{"compound": "In2GaAlAs2P2", "space_group": "Pmm2", "system": "SL with (m, n) = (3, 3)", "method": "LDA", "avg. distance from P to its 4 NNs [Å]": 2.452}
{"compound": "PdRuCo8", "space_group": "P2/c", "system": "SL with (m, n) = (2, 2)", "method": "PBEsol", "avg. distance from Ru to its 12 NNs [Å]": 2.534, "avg. distance from Pd to its 12 NNs [Å]": 2.554}